Compound; Symmetry; System; Method; Remark; Surface formation energy [J/m^2]
alpha-As4S4; -; (010) surface plane; r2SCAN+rVV10; -; 0.17
Li2SrCaMgSiN4; P21/m; (101) surface; DFT (r2SCAN); -; 0.83
W2TeSe3; P-6m2; (11-22) surface; r2SCAN+rVV10; perhaps lowered by a distortion; 1.26
triclinic Ag32TlLi7F40; #1; (011) surface plane; DFT (r2SCAN); -; 0.44
orthorhombic Mo2AlLiN4; #58; (120) surface plane; DFT (r2SCAN); may be polar; 2.88
monoclinic BiSn4In; #12; (10-1) surface plane; RPBE; perhaps lowered by a distortion; 0.15
orthorhombic Au2AgZr6; #69; (010) surface plane; DFT-PBEsol; -; 1.85
CsNbTeO6; Ima2; (130) surface; DFT (r2SCAN); may be polar; 1.13